GdPdIn (P-62m): calculated and measured properties

### Lattice constant c
| source | value | notes |
|---|---|---|
| experiment | 3.886 Å | Fe2P type |
| GGA-PBEsol | 3.887 Å | calculated |

### Lattice constant a
| source | value | notes |
|---|---|---|
| experiment | 7.649 Å | Fe2P type |
| GGA-PBEsol | 7.588 Å | calculated |